At the G₀W₀@r2SCAN + r2SCAN relaxation energies level, interstitial Ag in rutile TiO2 [P42/mnm] (remark: a lower state may be missing; less sure for a partly filled d or f shell; a charge may not be stable; the host's gap is unsure; the guest may have taken a host atom's site; not converged with the cell's size; not checked against measurements) shows a transition level above valence band (+3/+2) of 1.13 eV and a transition level above valence band (+2/+1) of 1.20 eV. According to HSE06, substitutional sulfur on the oxygen site (S_{O}) in monoclinic InGaZnO4 (IGZO) [P2/m] (ordered-cation cell, O site, neighbours 2 Ga + 2 Zn, d_avg = 2.03 Å, M = 1 μB (q = +1), M = 0 μB (q = 0), metastable at q = 0) (remark: one charge is never the lowest (negative U); such values missed their lab check) has a relaxation energy (charge +1, from the geometry of charge 0) of 0.65 eV, a Huang Rhys factor (charge +1, from the geometry of charge 0) of 18, an effective phonon energy (charge +1, along the +1/0 configuration coordinate) of 27 meV, a relaxation energy (charge 0, from the geometry of charge +1) of 0.76 eV, a Huang Rhys factor (charge 0, from the geometry of charge +1) of 21 and an effective phonon energy (charge 0, along the +1/0 configuration coordinate) of 29 meV. At the rev-vdW-DF2 level, the saddle point for N migration into the Ir(111) surface (the most weakly bound atom of an adsorbed layer of 5.2 N atoms/nm² (3 per cell), with the others left on the surface, between its most stable site up to 2.15 Å deep and that 2.15 to 4.3 Å deep) shows a vibrational frequency of N in the fixed host (lower of two modes across the path) of 781 cm⁻¹ and a vibrational frequency of N in the fixed host (higher of two modes across the path) of 840 cm⁻¹. According to rev-vdW-DF2, Al(N(CH3)2)(Me-amd) adsorbed on Al/Sc-terminated Al3Sc(111) (Me-amd: N,N'-dimethylacetamidinate) has a net Bader charge on the adsorbate of -0.10 e, a work function change on adsorption (one adsorbate per 2.03 nm²) of -0.74 eV and a highest harmonic wavenumber of the adsorbate of 3055 cm-1. At the HSE06 (relaxed in HSE06) level, H interstitial in 1:2:1 (In:Ga:Zn) amorphous In-Ga-Zn oxide (171-atom model no. 8, E_F = E_CBM, chemical potential from ½H2) (remark: a learned potential made the glass; not checked against measurements; includes a lasting rearrangement of the glass) shows a formation energy at the most stable site (charge -1, as a hydroxyl beside two trapped electrons) of -0.84 eV. At the harmonic transition-state theory on optB88-vdW//rev-vdW-DF2 level, the decomposition of chemisorbed or physisorbed SiH2Cl to surface-bound SiHCl and H on Co/Si-terminated CoSi(100) (remark: the same calculation in rev-vdW-DF2 missed its lab check on barriers) shows a log10 of the forward rate constant in s⁻¹ (200 °C) of 10.8, a log10 of the forward rate constant in s⁻¹ (300 °C) of 11.3 and a log10 of the forward rate constant in s⁻¹ (400 °C) of 11.7. According to rev-vdW-DF2, the reaction Zn(Me-amd)* → Zn* + Me-amd* on Cu(111) (Me-amd: N,N'-dimethylacetamidinate) (remark: this method puts whole depositions too far uphill) has a reaction energy (each species adsorbed separately) of -0.01 eV. At the PBEsol level, the band of the bend of OH bonded to Si (mixed with the Si-O stretch of OH bonded to Si; motion of the slab's own bonds; the 4th highest in wavenumber of 4 such; 3 modes per cell) on amorphous SiO2 with 4.1 OH per nm² (1.5 nm² cell) (remark: such values missed their lab check in r2SCAN+rVV10; one small patch, and a learned potential made the glass; less sure, as it couples to atoms that were held) shows a harmonic wavenumber (intensity-weighted mean) of 836 cm-1. According to r2SCAN+rVV10, wurtzite GaN doped with 8.33% Dy on the cation sites (zero stress, one Ga44Dy4N48 special quasirandom structure (SQS)) has a density of 6.444 g/cm³, an effective polar phonon frequency (perpendicular to c) of 536 cm-1 and an effective polar phonon frequency (along c) of 498 cm-1. At the r2SCAN-D4//ωB97X-D3(BJ) level, gas-phase ligand exchange between Co(CH2CHCH2)(CO)3 and SiH2Cl2 to form CoH(CO)3 and SiHCl2CH2CHCH2 (remark: not checked against measurements; part of the path wasn't followed, so the barrier may be higher) shows an activation enthalpy at 298 K (from separated reactants, singlet path) of 111.3 kJ/mol. At the a collision-limit estimate on r2SCAN-D4//PBE0-D3(BJ) level, the gas-phase reaction InMe2(NCO) → InMe2 + NCO (remark: not checked against measurements) shows a log10 of an upper bound on the high-pressure rate constant in s⁻¹ (200 °C) of -24.7, a log10 of an upper bound on the high-pressure rate constant in s⁻¹ (300 °C) of -17.2 and a log10 of an upper bound on the high-pressure rate constant in s⁻¹ (400 °C) of -11.9. According to RPBE on rescaled r2SCAN geometries, a free-standing (100) slab, 1.1 nm thick, of cubic Mo (molybdenum) [Im-3m] (slab of 7 atomic layers, ordered F adlayer (10.1 atoms/nm²) on the top surface, 300 K, transport along [001]) (remark: not checked against measurements) has a ballistic conductance per width of 13.2 G₀/nm, a ballistic conductance per cross-sectional area of 0.921 ×10¹⁵ S/m², a ratio to the bulk's ballistic conductance per area of 0.739 and a ratio to the bulk's conductivity (at the same constant relaxation time) of 0.439.